InGaZnO4 quenched into the amorphous state at 3 K ps⁻¹, 96 O atoms, quenched structure 1, no defects by r2SCAN meta-GGA (remark: such values missed their lab check; a learned potential made the glass) → average magnitude of the ¹⁷O quadrupole coupling constant C_Q over all O atoms 3.64 MHz, mean oxygen-17 quadrupolar coupling magnitude C_Q for the 46 atoms with 3 metal nearest neighbours 4.74 MHz, mean oxygen-17 quadrupolar coupling magnitude C_Q for the 50 atoms with 4 metal nearest neighbours 2.63 MHz